First-principles data

Within r²SCAN, an unsupported 3.1-nm-thick nanosheet with (110) faces, made of PtAl (P2₁3) (54 atomic layers, Al termination top and bottom, bulk-truncated d12 = 0.65 Å to the mixed Al/Pt layer, 300 K, I ∥ [11̄0]) (remark: not checked against measurements) is found to have a ballistic conductance per unit width of 10.9 G₀/nm, a G_ballistic/A of 0.272 ×10¹⁵ S/m², a ballistic conductance per unit area normalised by its bulk value of 1.39 and a conductivity ratio σ/σ_bulk assuming equal, constant relaxation times of 1.09.
The band of the Si-O stretch of OH bonded to Hf and Si (one mode per cell) at the reacting site after the step O-H* + HfBr4 → O-HfBr3* + HBr on α-cristobalite SiO₂(101) with a single-silanol density of 4.9 nm⁻² (1.6 nm² surface cell) was studied in r²SCAN+rVV10 (remark: such values missed their lab check in r2SCAN+rVV10; the product may have lower forms; less sure, as it couples to atoms that were held), where its harmonic normal-mode frequency equals 824 1/cm and its harmonic wavenumber after deuteration (H → D) equals 808 1/cm.
Within rev-vdW-DF2, the reaction Ru(PhEt)(chd)* → Ru(PhEt)* + chd* on Ru(0001) precovered with 7.5 O per nm² (1.59 nm² cell, PhEt: ethylbenzene, chd: 1,3-cyclohexadiene) (remark: this method missed its lab check on clean surfaces' barriers; the path may rise further; any barrier to entering the layer is left out; only an estimate, as no saddle converged) is found to have an ETS − E(gas-phase reactant) of -0.24 eV.
Within rev-vdW-DF2, Al(acac)Cl adsorbed on Al-terminated Ni2Al3(10-11) (acac: acetylacetonate) (remark: this method missed its lab check) is found to have a reaction energy of formation from solid aluminum and the gases CH₄, H₂O, HCl and H₂ of 0.06 eV.
Si dangling-bond defect of the Si_2O≡Si type near the interface of HfSiO₄ on Si(001) (0.6 Å into the Si from interface 2, the lower (001) face of Si against HfSiO4, total charge 0, reaction: Si-Cl + H2O → Si-OH + HCl) was studied in HISS + transition-state theory with a kT/h prefactor (remark: one path at one site in one model; the molecule starts bonded to another atom; more than one step, with one saddle converged; not checked against measurements), where its log10 of the ZPE-corrected forward rate constant in s⁻¹ at 125 °C equals -5.8 and its log10 of the ZPE-corrected forward rate constant in s⁻¹ at 400 °C equals 2.1.
A Ti substitutional on Hf neighboring a H interstitial in polar orthorhombic HfO₂ (Pca2₁) (charge state 0, C1 symmetry) was studied in RPBE at r²SCAN's lattice, where its H-O bond distance at the defect site equals 0.977 Å and its H···O distance from the defect H atom to the nearest acceptor it points toward equals 2.061 Å.
Within HISS, a C substitutional on O in A-La₂O₃ (spin-polarized, total moment 1 μB at charge state +1 and 2 μB at charge state 0, not the lowest-energy structure but a metastable one at charge state 0) (remark: one charge is never the lowest (negative U); the host also self-traps holes; such values missed their lab check) is found to have a PL band width W(0 K) for hole capture by the 0 state of 0.45 eV.
Within HSE06 ΔSCF on r²SCAN+rVV10 geometries, a C atom (in C2H2; bonded to H and C, and to Si of the surface) of reacted C2H2 (turned into C2H2Cl (with Cl from the slab, on Si)) on Si(100)-(2×1), with one Cl on each dimer atom (coverage 0.85 per nm²) (remark: not checked against measurements; other products may be lower) is found to have a C 1s CLS vs. gaseous C₂H₂ (C site bonded to H and C) of -2.16 eV.
Within r²SCAN ΔSCF on r²SCAN+rVV10 geometries, a surface Zr atom (bonded to 7 O, and to O of the adsorbate; 1.4 Å below the adsorbate-free surface's top heavy atom) beside reacted SiMe3(OMe) (split into C3H9Si (on O) and CH3O (on Zr)) on bare, unpassivated (1̄11) surface of the monoclinic polymorph of ZrO₂ (areal coverage of 0.75 per square nanometer) (remark: its lab check passed, but had no case like this; other products may be lower; less sure for a transition metal in a compound) is found to have a Zr 3d5/2 BE shift from the substrate signal of -0.29 eV, a Zr 3d5/2 BE shift from the substrate line (initial-state part only) of -0.35 eV and a Zr 3d5/2 final-state shift vs. the substrate line of 0.06 eV.
Within HSE06 on r²SCAN geometries, an O atom (bonded to 1 In and 2 Zn; 3.69 Å from the defect) at an O vacancy (charge +2; the missing O was bonded to 3 In; nearest metals In at 2.3 Å, In at 2.7 Å, In at 2.8 Å, Zn at 2.9 Å and Zn at 3.0 Å) in non-crystalline In-Zn oxide of metal composition In:Zn = 2:1 (remark: such values missed their lab check; a learned potential made the glass; includes a lasting rearrangement of the glass) is found to have a NQCC C_Q for ¹⁷O of -2.38 MHz.
Within HSE, interstitial O near the interface of Hf0.5Zr0.5O2/SiO2 on Si(001) (0.9 Å into the amorphous SiO2 from interface 1, the upper (001) face of Si against SiO2, bonded to 2 Si at charge +1, bonded to 2 Si at charge -2) (remark: one site in one model; a metastable level; its rebonding leaves an atom further out short of a bond; the defect moves or rebonds away from this site; not converged with the cell's size; this method missed its lab check) is found to have an ε(0/-1) − E_VBM, Si of 0.74 eV, an E_CBM(Si) − ε(0/-1) of 0.38 eV, a thermodynamic transition level ε(0/-1) relative to the valence band maximum of amorphous SiO₂ of 4.64 eV, a thermodynamic transition level (0/-1), energy below the conduction band minimum of amorphous SiO₂ of 2.83 eV, a thermodynamic transition level ε(0/-1) relative to the valence band maximum of amorphous Hf₀.₅Zr₀.₅O₂ of 3.85 eV and a thermodynamic transition level (0/-1), energy below the conduction band minimum of amorphous Hf₀.₅Zr₀.₅O₂ of 1.46 eV.
aqueous H₂O₂ oxidation of the Si–H bond of SiH(NH₂)₂–H as a molecular model of hydrogen-rich nitride or polysilazane (1 M etchant, +3 explicit H2O, multi-step oxidation) was studied in ωB97M-V/C-PCM//B3LYP-D4 (remark: this method missed its lab check), where its Gibbs free energy change at 25 °C from the separated reactants to transition state 4 (in which 3 H transfers occur) equals 38.9 kJ/mol, its relative Gibbs energy of intermediate 4 (adduct, 25 °C, separated reactants taken as zero) equals -34.0 kJ/mol and its G_rel of the product complex (25 °C, reference: infinitely separated reactants) equals -457.7 kJ/mol.
Within HSE06-D3(BJ)//r²SCAN+rVV10, the ligand transfer F* + SiH2Cl2 → Cl* + SiH2FCl, which hands Cl to a top Al atom (originally bonded to 3 O and 3 F) on fluorinated α-Al2O3(0001), with 15.3 F per nm² (1.37 nm² cell) (remark: r2SCAN+rVV10 missed its lab check on barriers; a surface atom is also pulled from its site) is found to have a forward activation barrier starting from the adsorbed reactant of 3.08 eV, a transition state energy with respect to the separated reactants of 2.71 eV, a reverse activation barrier relative to the adsorbed products of 0.96 eV and a largest cumulative energy rise from any state to a later one on the reaction and desorption pathway of 3.08 eV.
Within RPBE on r²SCAN geometries, Sc on Ni's site in Ni3Si (Pm-3m) (rich limits set by the pure elements or spontaneous vacancies, ignoring other compounds) (remark: not checked against measurements) is found to have a defect formation energy of dissolved Sc, Ni-rich chemical potentials, bulk Sc reference of 0.34 eV and a defect formation energy of dissolved Sc, Si-rich chemical potentials, bulk Sc reference of -0.23 eV.
Within optB86b-vdW, an antiparallel bilayer of H-WTe2 on PtS2 in AbC AcA stacking (sites lettered from the bottom, anions in capitals, strained to a common lattice) (remark: not checked against measurements) is found to have a calculated E_gap of 0.67 eV.
Within r²SCAN, an oxygen–yttrium divacancy in cubic Y₂O₃ (Ia3̄) (charge -3, on the Y site with 6 O at 2.28 Å, atom: O with 3 Y at 2.13 to 2.24 Å, 2.6 Å from the defect) (remark: the vacancy's electrons may be shared out unevenly) is found to have a net Bader charge on O in the ground state of -1.43 e and a Bader charge difference Δq of O (defective minus pristine crystal) of 0.04 e.
Substitutional Al neighboring substitutional S in Ge (at the measured lattice, charge 0, spin 1/2, about C3v symmetry, nucleus: Ge with 4 Ge at 2.45 to 2.46 Å, 2.45 Å from the atom with the most spin, mean of 6 alike) was studied in DD-PBE0 on HSE06 geometries (remark: the cell is far too small for this state; sensitive to the k-mesh), where its spin-up minus spin-down electron count in the atom's Voronoi cell equals 0.014 electrons.
gaseous ZrCl3(NMe2) (name: trichloro(dimethylamido)zirconium) was studied in G0W0@ωB97X-D3(BJ)//ωB97X-D3(BJ) (remark: not checked against measurements), where its EB of occupied level 7 (numbered from the HOMO, degenerate levels grouped) equals 12.6 eV, its EB of occupied level 8 (numbered from the HOMO, degenerate levels grouped) equals 12.8 eV, its EB of occupied level 9 (numbered from the HOMO, degenerate levels grouped) equals 13.2 eV, its EB of occupied level 10 (numbered from the HOMO, degenerate levels grouped) equals 14.1 eV, its EB of occupied level 11 (numbered from the HOMO, degenerate levels grouped) equals 14.7 eV and its EB of occupied level 12 (numbered from the HOMO, degenerate levels grouped) equals 16.0 eV.
A C atom (bonded to 3 F, and to Si of the surface) of intact adsorbed CF3 on bare NiSi(010), in the setting Pnma, whose b is the shortest axis (coverage 0.89 per nm²) was studied in PBEsol ΔSCF on r²SCAN+rVV10 geometries (remark: not checked against measurements; the thin slab distorts; the surface is metastable, as it has a lower form; at best metastable, as a reacted form is lower), where its shift in C 1s core ionisation energy (binding energy plus adsorbate-free surface work function) relative to carbon attached to 4 H in CH₄ gas equals 3.99 eV.
A S substitutional on N neighboring a Zn substitutional on Al in AlN (net charge 0 e) was studied in r²SCAN (remark: such values missed their lab check, which had only other elements), where its initial-state Al 2p core-level binding energy shift relative to the pristine crystal, averaged over 2 atoms at 2.8 Å from the defect center (lower value of 2 inequivalent site types at that distance) equals 0.23 eV, its Al 2p BE(defective) − BE(pristine), initial state only, single atom, higher-valued of 2 kinds of site at 2.8 Å from the defect centre equals 0.31 eV, its initial-state Al 2p core-level binding-energy shift relative to the perfect crystal, averaged over 2 atoms 3.2 Å from the defect center equals -0.18 eV, its initial-state Al 2p core-level binding-energy shift relative to the perfect crystal, averaged over 2 atoms 3.6 Å from the defect center equals -0.20 eV and its initial-state Al 2p core-level binding-energy shift relative to the perfect crystal, averaged over 2 atoms 3.8 Å from the defect center equals -0.28 eV.
Si solute in the Σ19 (331)/[11̄0] symmetrical tilt grain boundary of fcc Al (1 solute atom per 0.87 nm²) was studied in GGA-PBEsol (remark: only its sign in r2SCAN was checked against measurements), where its free-surface minus interface segregation energy per solute atom (Rice-Wang, negative = embrittling), with the solute at its as-cleaved surface site equals 0.08 eV.
Within HSE06 ΔSCF on r²SCAN geometries, a Si-on-Hf antisite neighboring an O vacancy defect in hafnon (HfSiO₄) (charge 0, atom: Si with 5 O at 1.71 to 1.92 Å and 1 Si at 2.54 Å, part of the defect) (remark: such values missed their lab check; the frozen core may make Si's shifts 10 to 20% too large) is found to have an EB(Si 2p) − EB(Si 2p, perfect crystal) of 2.25 eV.
Within HSE06 on r²SCAN geometries, InP (F-43m) with Hg on 3.12% of the In sites (6.1×10²⁰ cm⁻³) (periodic array of neutral dopants, at the undoped r2SCAN+rVV10 lattice, no spin-orbit coupling) (remark: this method missed its lab check) is found to have an absorption-edge blueshift of 0.230 eV, a m*_opt (holes) of 0.495 m0 and a plasma energy Ep without background dielectric screening of 1.31 eV.
SiH3SiH2SiH2 adsorbed on Ru/Si-terminated CsCl-type RuSi(110) precovered with 14.4 Si per nm² (0.97 nm² cell) was studied in RPBE//rev-vdW-DF2 (remark: the same calculation in rev-vdW-DF2 missed its lab check on clean surfaces; the surface itself rearranges; an adsorbate has partly split), where its change in adsorption energy relative to the clean surface (positive = weaker binding) equals 2.16 eV.
Ta(NtBu)(NEt2)3 adsorbed on bare β-Si3N4(0001) (coverage 0.67 × 10¹⁴ cm⁻², molecular state) was studied in r²SCAN+rVV10 (remark: the surface is metastable, as it has a lower form), where its shortest interfacial Ta-N bond, adsorbate Ta to substrate N equals 2.46 Å, its shortest interfacial N-Si bond, adsorbate N to substrate Si equals 1.86 Å, its largest change in Ta-N bond length on adsorption equals 0.244 Å, its largest change in C-N bond length on adsorption equals 0.062 Å and its largest change in C-H bond length on adsorption equals -0.020 Å.
Within r²SCAN+rVV10//rev-vdW-DF2, the WO₂Cl₂* + Si* → WO₂Cl* + SiCl* step on Si-terminated tetragonal WSi₂(112) bearing a Si precoverage of 14.5 atoms per nm² (supercell area of 1.24 nm²) (remark: the same calculation in rev-vdW-DF2 missed its lab check on clean surfaces' barriers; the surface itself rearranges; the search may have missed a lower arrangement of the layer; only an estimate, as no saddle converged) is found to have a reaction barrier referenced to the separately adsorbed reactants of 0.62 eV and a transition-state energy relative to that on the clean surface, both referenced to the gas phase of 0.58 eV.
An O atom (bonded to 2 Ga and 1 Zn; 3.39 Å from the defect) at an O vacancy (charge +2; the missing O was bonded to 2 Ga and 1 Zn; nearest metals Ga at 2.7 Å, Ga at 3.2 Å, Ga at 3.3 Å, Zn at 3.4 Å and Ga at 3.5 Å) in non-crystalline Ga-Zn oxide of metal composition Ga:Zn = 1:1 was studied in LAK on r²SCAN geometries (remark: such values missed their lab check; a learned potential made the glass; includes a lasting rearrangement of the glass), where its NQCC C_Q for ¹⁷O equals 4.59 MHz.
Within transition-state theory on rev-vdW-DF2//r²SCAN+rVV10, the reaction As(CH3)3(g) → As(CH3)2* + CH3* (dissociative adsorption; As(CH3)2 goes to the As atom and CH3 to the Al atom) at two bonded surface atoms (bare Al and bare As) on clean AlAs(110) (1.36 nm² cell) (remark: r2SCAN+rVV10 missed its lab check on barriers) is found to have a log10 of the reaction rate per free site (s⁻¹) from the gas phase at 1 Torr and 400 °C of -4.1, a log10 of the reaction rate per free site (s⁻¹) from the gas phase at 1 Torr and 550 °C of -3.0, a log10 of the reaction rate per free site (s⁻¹) from the gas phase at 1 Torr and 700 °C of -2.3, a log10(kf/s⁻¹) at 400 °C starting from the adsorbed pre-reaction complex of -0.1, a log10(kf/s⁻¹) at 550 °C starting from the adsorbed pre-reaction complex of 2.3 and a log10(kf/s⁻¹) at 700 °C starting from the adsorbed pre-reaction complex of 4.0.
Within RPBE//r²SCAN+rVV10, initially bare ZrN(100), after replacing 1.2 N per nm² by 3 Cl each (0.84 nm² supercell) is found to have a work function of 4.39 eV and a work function change relative to the unmodified surface of 2.26 eV.
A Co interstitial in zinc blende SiC (net charge -1 e) was studied in r²SCAN + T-matrix (remark: not checked against measurements; the defect's scattering is probably a little low; a charged defect's resonance can depend on the cell's size), where its first (lowest) phonon-scattering resonance frequency, from phase shifts, whether sharp or broad equals 5.6 THz.
Within GGA-PBEsol, Ag at the Rh(111)/TiN(111) coincidence interface with Ti-terminated TiN (A = 1.00 nm² per solute, coincidence lattice of 16:13 surface meshes, azimuthal rotation 13.9°, TiN strained by -0.4% and -0.4%) (remark: the same calculation in r2SCAN missed its lab check; an idealized interface, with no sites tried inside the TiN; the conductor would break within itself first) is found to have a Rice-Wang ΔW_sep per solute, solute retained on the cleaved Rh surface (< 0 embrittling) of -0.83 eV.
An O atom (neighbours Ga at 1.88 Å (which has 4 O), Ga at 1.98 Å (5 O), In at 2.20 Å (5 O), In at 2.61 Å (5 O); 2.25 Å from the defect) at an O vacancy (charge 0; the missing O was bonded to 3 In and 1 Ga; nearest metals In at 1.7 Å, In at 2.0 Å, In at 2.4 Å, Ga at 2.4 Å and Ga at 3.4 Å) in non-crystalline In-Ga oxide of metal composition In:Ga = 1:1 (smeared by 1 eV, energy axis anchored to the peak position measured for ZnO) was studied in r²SCAN with a full core hole (remark: such values missed their lab check; a learned potential made the glass), where its photon energy at which the O K-edge absorption cross section first reaches 0.25 Mb equals 531.53 eV, its E_centroid (O K-edge XAS, 528–548 eV) equals 538.32 eV, its oxygen K-edge absorption peak energy (1st of 3 peaks) equals 535.1 eV, its O K-edge photoabsorption peak location (no. 2 of 3) equals 538.3 eV and its O K-edge absorption peak energy (3rd of 3 peaks) equals 544.0 eV.